Computed values

compound  space group  case  method  result  observed
Sr2TeF2  I4/mmm  -  AFQMC on cohesion (with the RPA's size correction)  cohesive energy by AFQMC 4.83 eV per atom; share of the cohesive energy that comes from correlation 26 %  -
LaPd2Sb2  P4/nmm  -  r2SCAN  density 8.60 g/cm³; energy above competing phases -16 meV/atom; cohesive energy 4.40 eV/atom; states at Fermi level 0.35 per eV per atom  -
PuNi3-type ThFe3  -  -  r2SCAN  bulk modulus 108 GPa  -
NaLi2Cu(CO3)(PO4)  P21/m  -  r²SCAN+U  energy of formation -2.06 eV/atom  -
HfZrCo4B4  P4/mmm  (112) surface, no spin  r2SCAN  work function 4.63 eV  -
CuAl2S4  Fd-3m  -  r2SCAN  computed band gap 0.00 eV  -
Fe5B6  Cmmm  -  PBEsol+DMFT at 600 K with a fixed double counting  magnetic ions' share of the states at the poorer edge of the gap by DMFT, taken as 0 if there is no gap or a wide band sets it 0.00 %  -
AgCd2GaS4  Pmn21  -  r²SCAN+rVV10  density 4.76 g/cm³; energy above competing phases 0 meV/atom; cohesive energy 3.34 eV/atom  density = 4.7557 g/cm³ (orthorhombic, X-ray density)